Simulation summary

Task: estimate the B3LYP-D4/C-PCM result for the second intermediate in the aqueous cleavage of the Si-N bond of SiH2(NH2)-NHSiH3 (a cluster model of hydrogen-rich nitride or polysilazane) by H3PO4 (3 further explicit waters, etchant at 1 mol/L, associative path; at this point: adduct).
Answer: Si-N distance (bond to the leaving group) 2.007 Å, Si-O distance (new bond) 1.667 Å and angle between the new bond and the bond to the leaving group 90 degrees